DFT results

Task: estimate the r²SCAN+rVV10 result for the band of the Si-H stretch of SiH bonded to three Si (4 modes per cell) at the reacting site after the step SiHCl3(g) → SiCl3* + H* (at two bonded surface atoms (bare Si and bare Si)) on otherwise H-saturated Si(110) surface (in-plane cell area of 1.3 nm²) (remark: the product may have lower forms).
Answer: mean harmonic wavenumber weighted by IR intensity 2173 1/cm, ν$_{anh}$ (Morse estimate) 2094 1/cm and harmonic vibrational frequency upon H-to-D isotopic substitution 1562 1/cm

Q: What does r²SCAN+rVV10 give for the band of the antisymmetric Mo-Cl stretch of Cl bonded to Mo (the lower in wavenumber of 2 such; one mode per cell) at the reacting site before the step O-MoCl4* + H2O + H2O → O-MoCl3(OH)* + HCl + H2O (earlier: MoCl5 binds at O-H and loses Cl as HCl) on hydroxylated α-cristobalite SiO$_{2}$(101) (single silanols, 4.9 OH/nm²) (in-plane cell area of 1.6 nm²) (remark: such values missed their lab check in r2SCAN+rVV10; less sure, as it couples to atoms that were held)?
A: The harmonic vibrational frequency is 376 1/cm.